Mg4B15Ge (P1), close pair | CHGNet 0.3.0 (machine-learned potential) | pair interaction energy (negative = attractive) -0.652 eV
Ba₄Mg₂AsO₅ (#1), far configuration | PBEsol | pair interaction energy (negative = attractive) -3.136 eV
Mo₁₅Si₂Sb₁₀ (#12), far configuration | HSE06 (remark: doubtful: it includes the strain energy of another functional's geometry) | pair interaction energy (negative = attractive) -0.149 eV
Hf2Zr5MoC4N4 (Cm), far pair | r²SCAN+SOC (remark: doubtful: it includes the strain energy of another functional's geometry) | pair interaction energy (negative = attractive) 0.586 eV
Ta₆VMo₅C₂N₆ (#8), far configuration | HISS (remark: doubtful: it includes the strain energy of another functional's geometry) | pair interaction energy (negative = attractive) 0.113 eV
Ag13Al2Ga11O26 (P-1), far pair | PBEsol | pair interaction energy (negative = attractive) -0.004 eV
Ba₄Sr₂O₅N (#1), intermediate pair configuration | B3LYP (remark: doubtful: it includes the strain energy of another functional's geometry) | pair interaction energy (negative = attractive) 0.166 eV
V₈CdIr₇ (#12), far configuration | r²SCAN (remark: doubtful: the cell, or its vacuum, may be too small for this result) | pair interaction energy (negative = attractive) 0.350 eV